[r2SCAN meta-GGA] RhPt intermetallic (R-3m), (0001) plane strained biaxially by -1.6% (remark: doubtful): E(ε) − E(0) = 11.11 meV atom⁻¹
[DFT (PBEsol)] spinel Al2MgS4, (001) plane strained biaxially by +0.5%: E(ε) − E(0) = 0.214 meV atom⁻¹, average in-plane stress (tensile positive) = 0.414 GPa